r2SCAN+D4 gives monoclinic MgCu<sub>2</sub>In<sub>2</sub>S<sub>5</sub> (Cm) ((010)-plane biaxial strain: +4.5%, cell clamped out of plane) a strain energy of 39.64 meV atom⁻¹ and a half-trace of the in-plane stress tensor (compression negative) of 5.963 GPa.
evGW0@r2SCAN gives monoclinic Sc<sub>2</sub>Te<sub>2</sub>Se (Cc) (strained +4.5% in shear between [010] and [001]) a calculated lowest direct bandgap of 1.858 eV.
DFT-r2SCAN gives triclinic Pb<sub>2</sub>Hg<sub>4</sub>Se<sub>3</sub>S<sub>3</sub> (P1) ((001)-plane biaxial strain: +3%, cell clamped out of plane) a calculated bandgap of 1.37 eV.
DFT-r2SCAN predicts that cubic NiZnTe (F-43m) has a lowest Γ-point phonon frequency excluding acoustic modes (imaginary reported as negative) of 133.1 cm^-1.
MS0 predicts that trigonal Be<sub>3</sub>Hg<sub>2</sub>ZnSe<sub>6</sub> (P3m1) (remark: doubtful: the gap is so narrow that the bands may be inverted) has an average electron effective mass of 0.10 m_e.
PET-OMat-S (machine-learned potential) gives rhombohedral ZnScAsSe (R3m) a stiffness matrix element C44 of 8.52 GPa, a Poisson's ratio (Voigt–Reuss–Hill average) of 0.388, a longitudinal wave velocity of the polycrystalline aggregate of 4.018 km s⁻¹, a transverse wave speed c<sub>T</sub> in a polycrystalline solid of 1.717 km s⁻¹ and a Debye temperature Θ<sub>D</sub> from the average sound velocity of 194.1 K.
AM05 predicts that tetragonal Na<sub>2</sub>SrMgBi<sub>2</sub> (P-4m2) (remark: without LO-TO splitting) has a highest phonon wavenumber at q = 0 (without LO–TO splitting) of 184 cm^-1.
r2SCAN+D3(BJ) gives rhombohedral ordered In<sub>0.5</sub>Ga<sub>0.5</sub>S (R3m) ((0001) plane strained biaxially by -1%) a cell volume per atom of 23.5 Å³/atom.